Computed values

Ti substituting for Ni at the coincidence interface of NiAl(110) with N-terminated wurtzite AlN(000-1), solute at its lowest-energy site, one per 0.93 nm², with AlN strained 3.7% and -2.7% to fit a 8:11 surface-cell match at 12.4° rotation / r²SCAN (remark: an idealized interface, with no sites tried inside the AlN) / shortest Ti-Ni distance from the solute 2.40 Å / shortest Ti-Al distance from the solute 2.65 Å / Bader charge of the Ti solute 1.34 e / Hirshfeld magnetic moment of the Ti solute 0.00 μB / Voronoi volume of the Ti solute 12.2 Å³